Simulation summary

We ran r2SCAN+rVV10 on the reaction Ru(PhEt)(Et-chd·H)* + H2 → RuH(PhEt)* + Et-chd·H2 on SiO$_{2}$ (amorphous, 4.1 OH/nm²) with the adsorbate from O-H* + Ru(PhEt)(Et-chd) → O-Ru(PhEt)(Et-chd·H)* (A = 1.45 nm² per cell) (remark: one patch of a glass that a learned potential made; the precursor's own reaction is doubtful; the slab has a lower form) and found that its interatomic distance across the newly formed Ru–H bond in the relaxed product is 1.60 Å.
We ran r2SCAN+rVV10 on the reaction Ru(tmm)(CO)2* + H2 → Ru(tmm)(CO)(H2)* + CO on amorphous Si3N4 with 4.3 NH2 and 4.3 NH per nm², carrying the product of Ru(tmm)(CO)3 → Ru(tmm)(CO)2* + CO (A = 1.16 nm² per cell) (remark: its edge-sharing tetrahedra may be unusually reactive; one patch of a glass that a learned potential made; the slab has a lower form) and found that its interatomic distance across the newly formed Ru–H bond in the relaxed product is 1.74 Å.
When the reaction Ru(C5H5)* + H2 → RuH* + CpH on hydroxylated monoclinic ZrO2(-111), with 4.5 bridging OH per nm², carrying the product of O-H* + RuCp2 → O-Ru(C5H5)* + CpH (1.33 nm² cell) is calculated with r2SCAN+rVV10 (remark: the precursor's own reaction is doubtful), the interatomic distance across the newly formed Ru–H bond in the relaxed product is 1.59 Å.
We ran r2SCAN+rVV10 on the reaction Ru(EtCp)* + H2 → RuH* + EtCpH on a-Ta$_{2}$O$_{5}$ with chemisorbed Ru(EtCp) (OH: 4.7 nm⁻², bound through O, formed from Ru(EtCp)2 + O-H* with EtCpH released) (A = 1.27 nm² per cell) (remark: a structure isn't fully relaxed; one patch of a glass that a learned potential made; other bonds change too; the slab has a lower form) and found that its interatomic distance across the newly formed Ru–H bond in the relaxed product is 1.55 Å.
We ran r2SCAN+rVV10 on the reaction Ru(EtCp)(C7H8)* + H2 → RuH(C7H8)* + EtCpH on Cu2O(100) with 5.6 bridging OH per nm² (a model of copper's native oxide), carrying the product of Ru(EtCp)2 → C14H17Ru* + H* (by C-H scission, and then H2O leaves to the gas, taking the surface's OH with it) (A = 1.43 nm² per cell) (remark: the precursor's own reaction is doubtful; the reference surface relaxed to a lower form; the surface rearranged as it relaxed) and found that its interatomic distance across the newly formed Ru–H bond in the relaxed product is 1.79 Å.